Calculated properties

F9NaPb2Rb3 in P-3m1, No. 164 / r²SCAN / density of states at the Fermi level with spin-orbit coupling 0.22 per eV per atom
CoMnS3Tl in P21/m, No. 11 / r²SCAN / magnitude of the spin contribution to the cobalt magnetic moment in the presence of SOC 2.08 μB / magnitude of the spin contribution to the manganese magnetic moment in the presence of SOC 3.62 μB